DFT results

- HfGeSi₂O₈ (P3): PBEsol volume 18.7 Å³ per atom
- Zr₅Ru₄In (P4/mmm), under uniaxial strain of -1.2% in the [100] direction: mBEEF volume 18.0 Å³ per atom
- HgInPS (R3m): PBEsol volume 25.4 Å³ per atom
- Ba4Ga6O12S (I-43m): AM05 volume 20.2 Å³ per atom